Computed values

## orthorhombic HfTiGe₂O₈ (space group Imm2)
LDA results
remark: doubtful: it includes the strain energy of another functional's geometry
formation energy per atom: -2.8 eV/atom

## Co6Cu2AgAl6 (space group Fmmm)
BEEF-vdW results
remark: doubtful: it includes the strain energy of another functional's geometry
formation energy per atom: -0.2 eV/atom

## orthorhombic Zr₃Pt₃ZnGa₂ (space group Amm2)
SG4 results
remark: doubtful: it includes the strain energy of another functional's geometry
formation energy per atom: -0.9 eV/atom

## hexagonal Mg₃Y₃Pt₂Al (space group P6̄2m)
r2SCAN+SOC results
formation energy per atom: -0.7 eV/atom